Calculated properties

- amorphous In-Ga-Zn oxide (In:Ga:Zn = 1:4:1), Ga atom (with a share of the trapped electrons; neighbours O at 1.89, 1.91 and 1.98 Å; nearest metal Ga at 2.52 Å; 1.63 Å from the defect) at an O vacancy (charge 0; the missing O was bonded to 2 Ga and 1 Zn; nearest metals Ga at 1.5 Å, Ga at 1.6 Å, Zn at 2.7 Å, Ga at 3.0 Å and Ga at 3.5 Å): r2SCAN ΔSCF (remark: not checked against measurements; a learned potential made the glass) core-level Ga 2p binding-energy shift (relative to its element's mean in the defect-free film) -0.31 eV
- a-GaZnO (Ga:Zn = 1:1), Ga atom (neighbours O at 1.85, 1.85 and 1.92 Å; H at 1.54 Å; nearest metal Ga at 3.08 Å; 1.54 Å from the defect) at an O vacancy holding two H (charge 0; as two H on metals; the missing O was bonded to 2 Ga and 1 Zn; nearest metals Ga at 1.7 Å, Ga at 2.9 Å, Ga at 3.1 Å, Zn at 3.6 Å and Ga at 3.7 Å): HSE06 ΔSCF on r2SCAN geometries (remark: not checked against measurements; a learned potential made the glass; includes a lasting rearrangement of the glass) core-level Ga 2p binding-energy shift (relative to its element's mean in the defect-free film) -0.25 eV
- amorphous Ga2O3, Ga atom (with a share of the trapped electrons; neighbours O at 1.87, 1.89 and 1.89 Å; nearest metal Ga at 2.41 Å; 3.21 Å from the defect) at interstitial H (charge -1; as a hydroxyl; nearest metals Ga at 2.4 Å, Ga at 2.6 Å, Ga at 2.6 Å, Ga at 2.7 Å and Ga at 2.8 Å): HSE06 ΔSCF on r2SCAN geometries (remark: not checked against measurements; a learned potential made the glass; metals trap two of the electrons; includes a lasting rearrangement of the glass; without the cell's charged background, about 0.2 eV higher per unit of positive charge) core-level Ga 2p binding-energy shift (relative to its element's mean in the defect-free film) -0.77 eV
- a-GaZnO (Ga:Zn = 1:2), Ga atom (with a share of the trapped electrons; neighbours O at 1.86, 1.87 and 1.92 Å; nearest metal Ga at 2.62 Å; 1.56 Å from the defect) at an O vacancy (charge 0; the missing O was bonded to 3 Ga and 1 Zn; nearest metals Ga at 1.6 Å, Ga at 1.7 Å, Ga at 2.1 Å, Zn at 2.4 Å and Ga at 3.1 Å): HSE06 ΔSCF on r2SCAN geometries (remark: not checked against measurements; a learned potential made the glass) core-level Ga 2p binding-energy shift (relative to its element's mean in the defect-free film) -0.27 eV
- amorphous In-Ga-Zn-O (In:Ga:Zn = 1:1:2), Ga atom (with a share of the trapped electrons; neighbours O at 1.89, 1.91 and 1.92 Å; nearest metal Zn at 2.45 Å; 3.36 Å from the defect) at interstitial H (charge -1; as a hydroxyl; nearest metals Zn at 2.5 Å, Zn at 2.6 Å, Ga at 2.7 Å, In at 2.9 Å and Zn at 3.0 Å): HSE06 ΔSCF on r2SCAN geometries (remark: not checked against measurements; a learned potential made the glass; metals trap two of the electrons, and in HSE06 such forms are almost never as stable as charge +1; includes a lasting rearrangement of the glass; without the cell's charged background, about 0.2 eV higher per unit of positive charge) core-level Ga 2p binding-energy shift (relative to its element's mean in the defect-free film) -0.70 eV
- hexagonal GaN, P substitutional on N next to the Be interstitial, charge +2, atom: Ga with 3 N at 1.89 to 2.03 Å, 1 P at 2.20 Å and 1 Be at 2.59 Å, 2.2 Å from the defect: PBEsol ΔSCF on r2SCAN geometries (remark: such values missed their lab check, which had only other elements) core-level Ga 2p binding-energy shift (relative to the perfect crystal) 0.85 eV
- a-GaZnO (Ga:Zn = 1:5), Ga atom (neighbours O at 1.79, 1.86 and 1.90 Å; H at 1.59 Å; nearest metal Zn at 3.00 Å; 1.59 Å from the defect) at an O vacancy holding one H (charge -1; as H on metal; the missing O was bonded to 1 Ga and 3 Zn; nearest metals Ga at 1.7 Å, Zn at 1.8 Å, Zn at 2.3 Å, Zn at 2.6 Å and Zn at 3.1 Å): HSE06 ΔSCF on r2SCAN geometries (remark: not checked against measurements; a learned potential made the glass; it may ionize in a larger cell; metals trap two of the electrons, and in HSE06 such forms are almost never as stable as charge +1; without the cell's charged background, about 0.2 eV higher per unit of positive charge) core-level Ga 2p binding-energy shift (relative to its element's mean in the defect-free film) -0.19 eV
- amorphous phase of InGaZnO<sub>4</sub> (3 K/ps quench), Ga atom (neighbours O at 1.80, 1.83 and 1.83 Å; H at 1.70 Å; nearest metal Zn at 3.16 Å; 1.7 Å from the defect) at an O vacancy holding one H (charge +1; as H on metal; the missing O was bonded to 1 In, 1 Ga and 1 Zn; nearest metals Ga at 1.9 Å, Zn at 1.9 Å, In at 2.2 Å, Ga at 3.5 Å and Ga at 3.5 Å): r2SCAN ΔSCF (remark: not checked against measurements; a learned potential made the glass; without the cell's charged background, about 0.2 eV higher per unit of positive charge) core-level Ga 2p binding-energy shift (relative to its element's mean in the defect-free film) 0.62 eV
- amorphous In-Ga-Zn-O (In:Ga:Zn = 3:1:2), Ga atom (neighbours O at 1.80, 1.89 and 1.90 Å; H at 1.60 Å; nearest metal Zn at 3.05 Å; 1.6 Å from the defect) at an O vacancy holding one H (charge -1; as H on metal; the missing O was bonded to 3 In and 1 Ga; nearest metals In at 2.0 Å, Ga at 2.1 Å, In at 2.2 Å, In at 2.2 Å and Zn at 3.3 Å): LAK ΔSCF on r2SCAN geometries (remark: not checked against measurements; a learned potential made the glass; it may ionize in a larger cell; metals trap two of the electrons, and in HSE06 such forms are almost never as stable as charge +1; without the cell's charged background, about 0.2 eV higher per unit of positive charge) core-level Ga 2p binding-energy shift (relative to its element's mean in the defect-free film) -0.15 eV
- amorphous In-Ga-Zn oxide (In:Ga:Zn = 1:2:1), Ga atom (neighbours O at 1.83, 1.84 and 1.85 Å; H at 1.65 Å; nearest metal Zn at 3.05 Å; 1.65 Å from the defect) at an O vacancy holding one H (charge -1; as H on metal; the missing O was bonded to 1 In and 2 Ga; nearest metals Ga at 1.9 Å, Ga at 1.9 Å, Zn at 3.0 Å, Ga at 3.1 Å and Ga at 3.2 Å): LAK ΔSCF on r2SCAN geometries (remark: not checked against measurements; a learned potential made the glass; it may ionize in a larger cell; metals trap two of the electrons, and in HSE06 such forms are almost never as stable as charge +1; includes a lasting rearrangement of the glass; without the cell's charged background, about 0.2 eV higher per unit of positive charge) core-level Ga 2p binding-energy shift (relative to its element's mean in the defect-free film) -0.21 eV
- amorphous In-Ga-Zn-O (In:Ga:Zn = 2:3:1), Ga atom (with a share of the trapped electrons; neighbours O at 1.91, 1.92 and 2.09 Å; nearest metal In at 2.82 Å; 2.26 Å from the defect) at an O vacancy holding one H (charge -1; as H on metal; the missing O was bonded to 1 In, 1 Ga and 1 Zn; nearest metals In at 1.8 Å, Zn at 2.1 Å, Ga at 2.3 Å, In at 3.2 Å and In at 3.3 Å): LAK ΔSCF on r2SCAN geometries (remark: not checked against measurements; a learned potential made the glass; it may ionize in a larger cell; metals trap two of the electrons, and in HSE06 such forms are almost never as stable as charge +1; includes a lasting rearrangement of the glass; without the cell's charged background, about 0.2 eV higher per unit of positive charge) core-level Ga 2p binding-energy shift (relative to its element's mean in the defect-free film) -0.48 eV
- a-InGaO (In:Ga = 1:2), Ga atom (neighbours O at 1.84, 1.86, 1.88 and 1.91 Å; nearest metal In at 2.94 Å; 2.38 Å from the defect) at interstitial H (charge +1; as a hydroxyl; nearest metals Ga at 2.4 Å, Ga at 2.5 Å, In at 2.5 Å, Ga at 2.6 Å and In at 2.8 Å): LAK ΔSCF on r2SCAN geometries (remark: not checked against measurements; a learned potential made the glass; without the cell's charged background, about 0.2 eV higher per unit of positive charge) core-level Ga 2p binding-energy shift (relative to its element's mean in the defect-free film) 0.59 eV
- amorphous Ga-Zn oxide (Ga:Zn = 5:1), Ga atom (with a share of the trapped electrons; neighbours O at 1.90, 1.90 and 1.95 Å; nearest metal Ga at 2.56 Å; 1.46 Å from the defect) at an O vacancy with one H 2.9 Å away (charge -1; as H on metal; the missing O was bonded to 3 Ga; the metals nearest to the vacant site are Ga at 1.5 Å, Ga at 1.6 Å, Ga at 2.1 Å, Ga at 3.1 Å and Ga at 3.5 Å): HSE06 ΔSCF on r2SCAN geometries (remark: not checked against measurements; a learned potential made the glass; metals trap two of the electrons; without the cell's charged background, about 0.2 eV higher per unit of positive charge) core-level Ga 2p binding-energy shift (relative to its element's mean in the defect-free film) -0.41 eV
- a-InGaO (In:Ga = 2:1), Ga atom (with a share of the trapped electrons; neighbours O at 1.86, 1.90, 2.04 and 2.17 Å; nearest metal In at 2.71 Å; 1.86 Å from the defect) at an O vacancy with one H 2.8 Å away (charge -1; as H on metal; the missing O was bonded to 2 In and 2 Ga; the metals nearest to the vacant site are In at 1.8 Å, Ga at 1.9 Å, In at 2.2 Å, Ga at 2.5 Å and Ga at 3.6 Å): LAK ΔSCF on r2SCAN geometries (remark: not checked against measurements; a learned potential made the glass; metals trap two of the electrons, and in HSE06 such forms are almost never as stable as charge +1; includes a lasting rearrangement of the glass; without the cell's charged background, about 0.2 eV higher per unit of positive charge) core-level Ga 2p binding-energy shift (relative to its element's mean in the defect-free film) -0.52 eV
- Al<sub>0.25</sub>Ga<sub>0.75</sub>N coherently grown on (0001)-oriented GaN, Ga atom (bonded to 3 N at 1.86 to 1.87 Å; 2.4 Å from the defect's centre; 3.4 Å into the GaN from the interface at the Ga face (0001) of GaN) at an N vacancy (charge +3; 4.2 Å into the GaN from the interface at the Ga face (0001) of GaN) in a stack: r2SCAN ΔSCF on HSE06 geometries (remark: atoms' shifts narrowly missed their lab check; one small model of the interface; the alloy is an ordered stand-in; a final state kept from drawing electrons into an empty level) core-level Ga 2p binding-energy shift (relative to the same atom without the defect) 1.82 eV
- amorphous In-Ga-Zn-O (In:Ga:Zn = 3:1:1), Ga atom (neighbours O at 1.82, 1.83 and 1.84 Å; H at 1.59 Å; nearest metal In at 2.84 Å; 1.59 Å from the defect) at an O vacancy holding one H (charge +1; as H on metal; the missing O was bonded to 2 In, 1 Ga and 1 Zn; nearest metals Ga at 1.8 Å, Zn at 2.3 Å, In at 2.6 Å, In at 2.9 Å and In at 3.1 Å): LAK ΔSCF on r2SCAN geometries (remark: not checked against measurements; a learned potential made the glass; without the cell's charged background, about 0.2 eV higher per unit of positive charge) core-level Ga 2p binding-energy shift (relative to its element's mean in the defect-free film) -0.14 eV
- a-InGaO (In:Ga = 1:1), Ga atom (neighbours O at 1.82, 1.89 and 1.93 Å; H at 1.56 Å; nearest metal Ga at 2.88 Å; 1.56 Å from the defect) at an O vacancy with one H 3.0 Å away (charge +1; as H on metal; the missing O was bonded to 2 In and 2 Ga; the metals nearest to the vacant site are In at 2.2 Å, Ga at 2.4 Å, Ga at 2.4 Å, In at 2.8 Å and Ga at 3.4 Å): LAK ΔSCF on r2SCAN geometries (remark: not checked against measurements; a learned potential made the glass; without the cell's charged background, about 0.2 eV higher per unit of positive charge) core-level Ga 2p binding-energy shift (relative to its element's mean in the defect-free film) -0.16 eV